Simulation summary

bcc Mo with interstitial C at its asymmetric 48.9° Σ51 grain boundary (1 -4 0)/(-10 -2 7), site ranked 117 of 123 by stability with a machine-learned interatomic potential (1 = most stable), 0.81 solute atoms/nm² by DFT-PBEsol (remark: not checked against measurements) => E_seg relative to the most stable site in bulk Mo (negative if bound) -0.08 eV